DFT results

crystal & space group & method & refractive index at 589 nm (at 17° from a) & refractive index at 589 nm (along b) & refractive index at 589 nm (at 29° from c) \\
\hline
SbSe$_2$ & Cm & r2SCAN+rVV10 shifted to the HSE06 gap & 4.23 & 4.62 & 5.09 \\